Li5IrO4 in C2/m by HSE06 → computed direct band gap 1.89 eV
triclinic Cs2FeBr4 in P-1, #2 by HSE06 → computed direct band gap 3.59 eV
KGeON in Pca21 by HSE06 → computed direct band gap 4.47 eV, computed Eg^SOC 4.47 eV
rhombohedral MgAl4VO8 in R3m, #160 by HSE06 → computed direct band gap 2.37 eV
orthorhombic Ra2La2Mn4O11 in Cmmm, #65 by HSE06 → computed direct band gap 2.47 eV, computed Eg^SOC 1.64 eV
triclinic C21H15NO3 in P-1, #2 by HSE06 → computed direct band gap 2.75 eV, computed Eg^SOC 2.75 eV
monoclinic BaCu2(TeO3)2Cl2 in P21, #4 by HSE06 → computed direct band gap 3.38 eV, computed Eg^SOC 3.37 eV
cubic Rb2MnGeCl6 in Fm-3m, #225 by HSE06 → computed direct band gap 3.53 eV